DFT results

r2SCAN run on Sc-site Mn at the commensurate Al3Sc(111)/TiN(111) heterointerface, Ti-terminated on the TiN side, one solute atom per 0.87 nm², matched at 1:4 surface cells, rotated by 0°, TiN strained by -3.4% and -3.4% (remark: not checked against measurements; an idealized interface, with no sites tried inside the TiN; the conductor would break within itself first) finished: free-surface segregation energy (substitutional, bulk Al3Sc reference, solute on the Al3Sc fracture face, negative = binding) = -0.55 eV
r2SCAN run on Ti incorporated on an interfacial Al lattice site in a commensurate Al3Sc(111)/Ru(0001) heterostructure, one solute atom per 0.87 nm², matched at 3:13 surface cells, rotated by 16.1°, Ru strained by 2.7% and 2.7% (remark: not checked against measurements; an idealized interface, with no sites tried inside the Ru; the conductor would break within itself first) finished: free-surface segregation energy (substitutional, bulk Al3Sc reference, solute on the Al3Sc fracture face, negative = binding) = 0.03 eV